First-principles data

Crystal  Space group  Case  Method  Remark  Result
Sc3P2  Pnma  r2SCAN structure, axes b < a < c  PBEsol + Boltzmann transport with a constant mean free path  the same calculation in r2SCAN missed its lab check; the mean Hall coefficient's sign depends on the scattering that is assumed; so anisotropic that a polycrystal's value can lie far from the mean  ordinary Hall coefficient for B ∥ a and ω_cτ ≪ 1 at 295 K (R_H < 0 for electrons) 0.724 ×10⁻¹⁰ m³/C; ordinary low-field Hall coefficient R_H for B ∥ b at 295 K (negative for electrons) -2.83 ×10⁻¹⁰ m³/C; low-field ordinary Hall coefficient R_H at 295 K for B ∥ c -2.77 ×10⁻¹⁰ m³/C; directional mean of the ordinary Hall coefficient for ω_cτ ≪ 1 at 295 K (R_H < 0 for electrons) -1.62 ×10⁻¹⁰ m³/C
Ag₃Sb  Pmmn  r2SCAN structure, axes a < c < b  LAK + Boltzmann transport with a constant mean free path  the same calculation in r2SCAN missed its lab check; a component's sign depends on the scattering that is assumed  ordinary Hall coefficient for B ∥ a and ω_cτ ≪ 1 at 295 K (R_H < 0 for electrons) -33.3 ×10⁻¹⁰ m³/C; ordinary low-field Hall coefficient R_H for B ∥ b at 295 K (negative for electrons) 22.3 ×10⁻¹⁰ m³/C; low-field ordinary Hall coefficient R_H at 295 K for B ∥ c 7.47 ×10⁻¹⁰ m³/C; directional mean of the ordinary Hall coefficient for ω_cτ ≪ 1 at 295 K (R_H < 0 for electrons) -1.18 ×10⁻¹⁰ m³/C
LuRuB₂  Pnma  r2SCAN structure, axes b < a < c  LAK + Boltzmann transport with a constant relaxation time  the same calculation in r2SCAN missed its lab check on Hall coefficients for a constant mean free path  ordinary Hall coefficient for B ∥ a and ω_cτ ≪ 1 at 295 K (R_H < 0 for electrons) 2.83 ×10⁻¹⁰ m³/C; ordinary low-field Hall coefficient R_H for B ∥ b at 295 K (negative for electrons) 4.62 ×10⁻¹⁰ m³/C; low-field ordinary Hall coefficient R_H at 295 K for B ∥ c 5.06 ×10⁻¹⁰ m³/C; directional mean of the ordinary Hall coefficient for ω_cτ ≪ 1 at 295 K (R_H < 0 for electrons) 4.17 ×10⁻¹⁰ m³/C
Zr3O  P6322  r2SCAN structure  r2SCAN + SOC + Boltzmann transport with a constant relaxation time  the same calculation in r2SCAN missed its lab check on Hall coefficients for a constant mean free path; a component's sign depends on the scattering that is assumed; so anisotropic that a polycrystal's value can lie far from the mean  ordinary Hall coefficient for B ∥ a and ω_cτ ≪ 1 at 295 K (R_H < 0 for electrons) -0.700 ×10⁻¹⁰ m³/C; low-field ordinary Hall coefficient R_H at 295 K for B ∥ c 9.85 ×10⁻¹⁰ m³/C; directional mean of the ordinary Hall coefficient for ω_cτ ≪ 1 at 295 K (R_H < 0 for electrons) 2.82 ×10⁻¹⁰ m³/C
Rb₄Au₇Sn₂  R-3m  r2SCAN structure  LAK + Boltzmann transport with a constant mean free path  the same calculation in r2SCAN missed its lab check  ordinary Hall coefficient for B ∥ a and ω_cτ ≪ 1 at 295 K (R_H < 0 for electrons) -5.55 ×10⁻¹⁰ m³/C; low-field ordinary Hall coefficient R_H at 295 K for B ∥ c -29.7 ×10⁻¹⁰ m³/C; directional mean of the ordinary Hall coefficient for ω_cτ ≪ 1 at 295 K (R_H < 0 for electrons) -13.6 ×10⁻¹⁰ m³/C
ScNiC₂  P4/nmm  r2SCAN structure  LAK + Boltzmann transport with a constant mean free path  the same calculation in r2SCAN missed its lab check; the mean Hall coefficient's sign depends on the scattering that is assumed  ordinary Hall coefficient for B ∥ a and ω_cτ ≪ 1 at 295 K (R_H < 0 for electrons) 0.262 ×10⁻¹⁰ m³/C; low-field ordinary Hall coefficient R_H at 295 K for B ∥ c 0.589 ×10⁻¹⁰ m³/C; directional mean of the ordinary Hall coefficient for ω_cτ ≪ 1 at 295 K (R_H < 0 for electrons) 0.371 ×10⁻¹⁰ m³/C
β-TiCu₃  -  r2SCAN structure, axes a < c < b  LAK + Boltzmann transport with a constant mean free path  the same calculation in r2SCAN missed its lab check; the mean Hall coefficient's sign depends on the scattering that is assumed; so anisotropic that a polycrystal's value can lie far from the mean  ordinary Hall coefficient for B ∥ a and ω_cτ ≪ 1 at 295 K (R_H < 0 for electrons) 0.407 ×10⁻¹⁰ m³/C; ordinary low-field Hall coefficient R_H for B ∥ b at 295 K (negative for electrons) 0.836 ×10⁻¹⁰ m³/C; low-field ordinary Hall coefficient R_H at 295 K for B ∥ c 1.96 ×10⁻¹⁰ m³/C; directional mean of the ordinary Hall coefficient for ω_cτ ≪ 1 at 295 K (R_H < 0 for electrons) 1.07 ×10⁻¹⁰ m³/C
Ru3Al2B2  Cmmm  r2SCAN structure, axes c < a < b  PBEsol + Boltzmann transport with a constant relaxation time  the same calculation in r2SCAN missed its lab check on Hall coefficients for a constant mean free path  ordinary Hall coefficient for B ∥ a and ω_cτ ≪ 1 at 295 K (R_H < 0 for electrons) 1.18 ×10⁻¹⁰ m³/C; ordinary low-field Hall coefficient R_H for B ∥ b at 295 K (negative for electrons) 1.95 ×10⁻¹⁰ m³/C; low-field ordinary Hall coefficient R_H at 295 K for B ∥ c 3.73 ×10⁻¹⁰ m³/C; directional mean of the ordinary Hall coefficient for ω_cτ ≪ 1 at 295 K (R_H < 0 for electrons) 2.28 ×10⁻¹⁰ m³/C
PtSbSe  P2₁3  r2SCAN structure  LAK + Boltzmann transport with a constant mean free path  the same calculation in r2SCAN missed its lab check; the mean Hall coefficient's sign depends on the scattering that is assumed  initial slope dρ_H/dB of the ordinary Hall resistivity at 295 K (negative if electron-like) 2.19 ×10⁻¹⁰ m³/C
BaPdSi  P213  r2SCAN structure  HSE06 + Boltzmann transport with a constant mean free path  the same calculation in r2SCAN missed its lab check  initial slope dρ_H/dB of the ordinary Hall resistivity at 295 K (negative if electron-like) 15.5 ×10⁻¹⁰ m³/C
Sc₂Ni₂In  P4/mbm  r2SCAN structure  HSE06 + Boltzmann transport with a constant relaxation time  the same calculation in r2SCAN missed its lab check on Hall coefficients for a constant mean free path; so anisotropic that a polycrystal's value can lie far from the mean  ordinary Hall coefficient for B ∥ a and ω_cτ ≪ 1 at 295 K (R_H < 0 for electrons) -0.324 ×10⁻¹⁰ m³/C; low-field ordinary Hall coefficient R_H at 295 K for B ∥ c -33.4 ×10⁻¹⁰ m³/C; directional mean of the ordinary Hall coefficient for ω_cτ ≪ 1 at 295 K (R_H < 0 for electrons) -11.3 ×10⁻¹⁰ m³/C
PbPt2O4  P-1  r2SCAN structure, axes a < b < c  r2SCAN + SOC + Boltzmann transport with a constant relaxation time  the same calculation in r2SCAN missed its lab check on Hall coefficients for a constant mean free path; so anisotropic that a polycrystal's value can lie far from the mean  directional mean of the ordinary Hall coefficient for ω_cτ ≪ 1 at 295 K (R_H < 0 for electrons) -1.60 ×10⁻¹⁰ m³/C
ZrCoP  Pnma  r2SCAN structure, axes b < a < c  PBEsol + Boltzmann transport with a constant relaxation time  the same calculation in r2SCAN missed its lab check on Hall coefficients for a constant mean free path  ordinary Hall coefficient for B ∥ a and ω_cτ ≪ 1 at 295 K (R_H < 0 for electrons) -147 ×10⁻¹⁰ m³/C; ordinary low-field Hall coefficient R_H for B ∥ b at 295 K (negative for electrons) 8.18 ×10⁻¹⁰ m³/C; low-field ordinary Hall coefficient R_H at 295 K for B ∥ c 92.6 ×10⁻¹⁰ m³/C; directional mean of the ordinary Hall coefficient for ω_cτ ≪ 1 at 295 K (R_H < 0 for electrons) -15.6 ×10⁻¹⁰ m³/C
NiAsSe  P2₁3  r2SCAN structure  r2SCAN + SOC + Boltzmann transport with a constant mean free path  the same calculation in r2SCAN missed its lab check; the mean Hall coefficient's sign depends on the scattering that is assumed  initial slope dρ_H/dB of the ordinary Hall resistivity at 295 K (negative if electron-like) 0.942 ×10⁻¹⁰ m³/C
La₃Ir₂  R-3  r2SCAN structure  r2SCAN + Boltzmann transport with a constant relaxation time  this method missed its lab check on Hall coefficients for a constant mean free path; the structure isn't fully relaxed  ordinary Hall coefficient for B ∥ a and ω_cτ ≪ 1 at 295 K (R_H < 0 for electrons) -0.186 ×10⁻¹⁰ m³/C; low-field ordinary Hall coefficient R_H at 295 K for B ∥ c -12.1 ×10⁻¹⁰ m³/C; directional mean of the ordinary Hall coefficient for ω_cτ ≪ 1 at 295 K (R_H < 0 for electrons) -4.14 ×10⁻¹⁰ m³/C
CsCl-type PdBe  -  r2SCAN structure  LAK + Boltzmann transport with a constant mean free path  the same calculation in r2SCAN missed its lab check; the lattice has imaginary phonons at 295 K in one or more functionals; the mean Hall coefficient's sign depends on the scattering that is assumed  initial slope dρ_H/dB of the ordinary Hall resistivity at 295 K (negative if electron-like) -0.762 ×10⁻¹⁰ m³/C
LiIrB  Fddd  r2SCAN structure, axes a < b < c  LAK + Boltzmann transport with a constant relaxation time  the same calculation in r2SCAN missed its lab check on Hall coefficients for a constant mean free path  ordinary Hall coefficient for B ∥ a and ω_cτ ≪ 1 at 295 K (R_H < 0 for electrons) 15.1 ×10⁻¹⁰ m³/C; ordinary low-field Hall coefficient R_H for B ∥ b at 295 K (negative for electrons) 11.6 ×10⁻¹⁰ m³/C; low-field ordinary Hall coefficient R_H at 295 K for B ∥ c -21.9 ×10⁻¹⁰ m³/C; directional mean of the ordinary Hall coefficient for ω_cτ ≪ 1 at 295 K (R_H < 0 for electrons) 1.60 ×10⁻¹⁰ m³/C
La₃MgBi₅  P6₃/mcm  r2SCAN structure  HSE06 + Boltzmann transport with a constant mean free path  the same calculation in r2SCAN missed its lab check; without dispersion, so weakly bound layers or chains may lie too far apart; a component's sign depends on the scattering that is assumed  ordinary Hall coefficient for B ∥ a and ω_cτ ≪ 1 at 295 K (R_H < 0 for electrons) -1.28 ×10⁻¹⁰ m³/C; low-field ordinary Hall coefficient R_H at 295 K for B ∥ c 17.6 ×10⁻¹⁰ m³/C; directional mean of the ordinary Hall coefficient for ω_cτ ≪ 1 at 295 K (R_H < 0 for electrons) 5.01 ×10⁻¹⁰ m³/C
ThCr2Si2-type ScCo₂Si₂  -  r2SCAN structure  r2SCAN + Boltzmann transport with a constant mean free path  this method missed its lab check; a component's sign depends on the scattering that is assumed  ordinary Hall coefficient for B ∥ a and ω_cτ ≪ 1 at 295 K (R_H < 0 for electrons) 3.68 ×10⁻¹⁰ m³/C; low-field ordinary Hall coefficient R_H at 295 K for B ∥ c -0.238 ×10⁻¹⁰ m³/C; directional mean of the ordinary Hall coefficient for ω_cτ ≪ 1 at 295 K (R_H < 0 for electrons) 2.37 ×10⁻¹⁰ m³/C
SrPt2As2  P21/c  r2SCAN structure, axes b < c < a  PBEsol + Boltzmann transport with a constant relaxation time  the same calculation in r2SCAN missed its lab check on Hall coefficients for a constant mean free path; a component's sign depends on the scattering that is assumed; so anisotropic that a polycrystal's value can lie far from the mean  directional mean of the ordinary Hall coefficient for ω_cτ ≪ 1 at 295 K (R_H < 0 for electrons) 3.45 ×10⁻¹⁰ m³/C
beta-palladium monohydride  -  r2SCAN structure  r2SCAN + SOC + Boltzmann transport with a constant mean free path  the same calculation in r2SCAN missed its lab check; the lattice has imaginary phonons at 295 K in one or more functionals  initial slope dρ_H/dB of the ordinary Hall resistivity at 295 K (negative if electron-like) -0.252 ×10⁻¹⁰ m³/C
C14 YOs₂  P6₃/mmc  r2SCAN structure  r2SCAN + SOC + Boltzmann transport with a constant mean free path  the same calculation in r2SCAN missed its lab check; a component's sign depends on the scattering that is assumed  ordinary Hall coefficient for B ∥ a and ω_cτ ≪ 1 at 295 K (R_H < 0 for electrons) -0.216 ×10⁻¹⁰ m³/C; low-field ordinary Hall coefficient R_H at 295 K for B ∥ c -2.37 ×10⁻¹⁰ m³/C; directional mean of the ordinary Hall coefficient for ω_cτ ≪ 1 at 295 K (R_H < 0 for electrons) -0.935 ×10⁻¹⁰ m³/C
RhSe₂ (rhodium diselenide)  Pnma  r2SCAN structure, axes b < c < a  r2SCAN + Boltzmann transport with a constant mean free path  this method missed its lab check; it has a gap, or nearly one, in some functional, so may be no metal; the bands' parts of the mean Hall coefficient nearly cancel, so unequal scattering could change even its sign  ordinary Hall coefficient for B ∥ a and ω_cτ ≪ 1 at 295 K (R_H < 0 for electrons) -5.76 ×10⁻¹⁰ m³/C; ordinary low-field Hall coefficient R_H for B ∥ b at 295 K (negative for electrons) -66.0 ×10⁻¹⁰ m³/C; low-field ordinary Hall coefficient R_H at 295 K for B ∥ c -14.5 ×10⁻¹⁰ m³/C; directional mean of the ordinary Hall coefficient for ω_cτ ≪ 1 at 295 K (R_H < 0 for electrons) -28.8 ×10⁻¹⁰ m³/C
La₂RhIn₈  P4/mmm  r2SCAN structure  LAK + Boltzmann transport with a constant mean free path  the same calculation in r2SCAN missed its lab check; so anisotropic that a polycrystal's value can lie far from the mean  ordinary Hall coefficient for B ∥ a and ω_cτ ≪ 1 at 295 K (R_H < 0 for electrons) -4.21 ×10⁻¹⁰ m³/C; low-field ordinary Hall coefficient R_H at 295 K for B ∥ c -4.08 ×10⁻¹⁰ m³/C; directional mean of the ordinary Hall coefficient for ω_cτ ≪ 1 at 295 K (R_H < 0 for electrons) -4.17 ×10⁻¹⁰ m³/C